DFT results

r2SCAN ΔSCF on r2SCAN+rVV10 geometries run on α-cristobalite SiO2(101) with 4.9 Q³ silanols/nm², V atom (in Cl2HOV; bonded to O and 2 Cl, and to O of the surface) of the adsorbed product of the step O-VCl3* + H2O → O-VCl2(OH)* + HCl (earlier: VCl4 binds at O-H and loses Cl as HCl), θ = 0.61 nm⁻² (remark: its lab check passed, but had no case like this; its calibration, in a metal, may not carry over; the product may have lower forms; less sure, as electrons probably drifted into a level that the hole pulls down; about the mean of a spin-split line; less sure for a transition metal in a compound) finished: V 2p3/2 binding energy (referenced to the vacuum level of the adsorbate-free surface, calibrated to one measured line) = 522.51 eV